With PBEsol on HSE06 geometries, we obtain for the mean line of the regular C atoms inside the 4H-SiC in a stack of SiO2/4H-SiC (polar faces, model 3) (remark: one small model of the interface) a σ of the initial-state C 1s core-level shifts over atoms of 0.09 eV.